When a free-standing (101) film of 6 cation layers cut from tetragonal (P42/nmc) HfO2 (indexed on a 3.6 × 3.6 × 5.2 Å cell, 1×2 cell, bare, doped with 2 Al for Hf and 1 O vacancy per 89 Å² cell, dopants in the middle layers) is calculated with LDA on r²SCAN+rVV10 geometries (remark: not checked against measurements; the doped film is only metastable), the reaction energy for Al doping from corundum with monoclinic HfO<sub>2</sub> as the by-product is 0.884 eV per Al and the absolute change in vacuum-level offset upon doping is 0.17 eV.